DFT results

1. amorphous SiO<sub>2</sub> surface with an OH density of 4.1 nm⁻², pyrrole adsorbed, A = 1.45 nm² per cell: transition-state theory on optB88-vdW//r2SCAN+rVV10 (remark: not checked against measurements; one patch of a glass that a learned potential made; the reference surface relaxed to a lower form; the slab has a lower form) Arrhenius activation energy of molecular desorption (250 °C) 0.92 eV, log10 of the rate constant of molecular desorption in s⁻¹ (150 °C) 5.2, log10 of the rate constant of molecular desorption in s⁻¹ (250 °C) 7.4, log10 of the rate constant of molecular desorption in s⁻¹ (350 °C) 8.8, log10 of the rate constant of molecular desorption in s⁻¹ (450 °C) 9.8